According to DD-PBE0 on HSE06 geometries, substitutional Ni (Ni(Si)) in diamond cubic Si (Fd-3m) (charge -2, spin 1, about C3v symmetry, nucleus: Ni with 4 Si at 2.25 to 2.26 Å, part of the defect and with the most spin) (remark: not checked against measurements) has a ⁶¹Ni quadrupole coupling constant of -34.1 MHz.
At the HISS + one-dimensional multiphonon theory with HSE06 coupling level, an Y atom occupying a Hf lattice site (Y(Hf)) in ferroelectric orthorhombic HfO2 (net spin moment: 1 μB for charge 0, 0 μB for charge -1) (remark: the same atoms are lower as another defect; the carrier changes its orbital on the way; from an extrapolated curve; near or past the s-wave limit, so it only shows fast capture; such values missed their lab check badly, and real capture can be far faster) shows a hole-capture cross section of the -1 charge state at 300 K, direct multiphonon process of 3.2e-13 cm².
According to RPBE ΔSCF on r2SCAN+rVV10 geometries, a Co atom (bonded to 7 C, and to Si of the surface) of intact adsorbed CoCp(CO)2 on clean CoSi2(111) with the surface stacking sequence Si/Co/Si (adsorbate coverage of 0.91 per nm²) (remark: not checked against measurements; partly dissociated, with a bond stretched by over 18%; less sure for a transition metal in a compound) has a core-level Co 2p3/2 binding-energy shift (relative to Co bonded to 7 C in gaseous CoCp(CO)2, after adding the adsorbate-free surface's work function) of -1.69 eV.
At the transition-state theory with Eckart tunneling on PW6B95-D3(BJ)//ωB97X-D3(BJ) level, the gas-phase protolysis MoO2Br2 + CH3OH → MoO2(CH3O)Br + HBr (remark: the same calculation in ωB97M-V missed its lab check on rates) shows a log10 k_HPL at 100 °C (k in cm³/molecule/s) of -19.8, a log10 k_HPL at 200 °C (k in cm³/molecule/s) of -18.6, a log10 k_HPL at 300 °C (k in cm³/molecule/s) of -17.8 and a log10 k_HPL at 400 °C (k in cm³/molecule/s) of -17.2.
According to rev-vdW-DF2//r2SCAN+rVV10, the reaction Mo(PhEt)2 → Mo(PhEt)* + PhEt* (Mo(PhEt)2 = bis(ethylbenzene)molybdenum) at a full inhibitor layer of bis(dimethylamino)dimethylsilane (bound by SiMe2(NMe2)2 → SiC6H17N2* + ½ H2; 2.0 per nm²) on bare Mo(110) surface (in-plane cell area 1.54 nm²) (remark: not checked against measurements; a higher saddle may lie on the way; a structure isn't fully relaxed; from a constrained structure, not a true saddle; the inhibitors move aside, over an unknown barrier) has an apparent barrier (transition state vs. separated reactants) of 3.23 eV and a ΔETS, inhibited minus uninhibited surface, each at its best site of 6.13 eV.
At the one-shot HSE06 on r2SCAN+rVV10 orbitals and geometries level, a free-standing (100) slab of polar orthorhombic (Pca21) ZrO2 with 6 cation layers (1 Sr_Zr (2nd cation layer) + 1 V_O per 1×2 cell, cell area 51 Å², clean slab, polar axis ∥ [001]) (remark: the same calculation in r2SCAN+rVV10 missed its lab check; includes a move of the O vacancy to the surface; the doped film is only metastable with the dopants in the middle) shows a segregation energy from the film's middle (negative if favorable) of -0.635 eV per Sr.
At the r2SCAN+rVV10 with HSE06 band edges + a hydrogenic model with r2SCAN's band mass level, a Na atom occupying a Ge lattice site (Na(Ge)) in alpha-GeTe (R3m) (growth conditions chosen to minimise the dopant's formation energy, chemical potentials of -1.84 eV (Na) and 0 eV (Ge) referenced to the elements) (remark: not checked against measurements) shows a formation energy E_f of the defect with charge 0 for a Fermi level at the top of the valence band of 0.27 eV.
According to a mean-field microkinetic model on rev-vdW-DF2 (worse than guessing on published processes), thermal ALD of IrSi on Si-terminated IrSi(011) (axes b < a < c) from IrH(PF3)4, then SiH4, then H2 (doses: 10 Pa for 2 s then 100 Pa for 10 s then 100 Pa for 10 s, with 5 s purges) (remark: this model missed its lab check; growth from the precursor alone may be false; some by-products' volatility is assumed; saturation is unsure, as dense layers rebuild the surface; no growth of IrSi, with solid SiP favoured; that may be false, as this functional puts deposition too far uphill; not yet steady) has a net GPC (Ir, 300 °C) of 0.013 atoms/nm² and a net GPC (Si, 300 °C) of 0.022 atoms/nm².